Computed values

Q: What does PET-OMAD-S (machine-learned potential) give for Ga2PN [P-4m2]?
A: The enthalpy of mixing ΔH_mix from the F-43m end members GaN and GaP is 211.7 meV atom⁻¹.